Computed values

We ran r2SCAN molecular dynamics on the recoil ejection of MoCl from the surface of initially clean Mo(110) surface with Cl at a coverage of 3.6 × 10¹⁴ cm⁻² (9.604 eV outward recoil normal to the surface applied to all of MoCl including shared ligands, one trajectory, 10 Mo-Mo and 2 Cl-Mo bonds to the surface, Mo 1.92 Å below the highest atom, A = 0.84 nm², T = 0 K) and found that its rise of the MoCl (at 146.63 fs) is 3.54 Å, its rise of the MoCl (at 186.82 fs) is 4.03 Å and its rise of the MoCl (at 235.14 fs) is 4.52 Å.